Calculated properties

* Ir(111) (clean surface), surface Ir atom (bonded to 9 Ir, and to Si of the adsorbate; 0.1 Å above the adsorbate-free surface's top heavy atom) beside intact adsorbed SiHCl3, at a coverage of 0.98/nm²: r2SCAN on r2SCAN+rVV10 geometries (remark: partly dissociated, with a bond stretched by over 18%; at best metastable, as a reacted form is lower) Bader charge of Ir (ground state) -0.53 e, Bader charge of Ir (with the core hole, counting its charge) -0.66 e
* amorphous-phase InGaZnO4, In atom (neighbours O at 2.05, 2.15, 2.16, 2.26, 2.26 and 2.29 Å; nearest metal Ga at 3.04 Å; 4.52 Å from the defect) at an O vacancy (charge +1; the missing O was bonded to 1 In, 1 Ga and 1 Zn; nearest metals Ga at 1.8 Å, In at 2.1 Å, Zn at 2.7 Å, Zn at 3.0 Å and Ga at 3.4 Å): LAK on r2SCAN geometries (remark: not checked against measurements; a learned potential made the glass; the isotropic part lacks core polarization; this form is never the stable one in HSE06) isotropic ¹¹⁵In hyperfine coupling 51.6 MHz, principal ¹¹⁵In hyperfine value (smallest in size) 51.2 MHz, principal ¹¹⁵In hyperfine value (middle in size) 51.3 MHz, principal ¹¹⁵In hyperfine value (largest in size) 52.4 MHz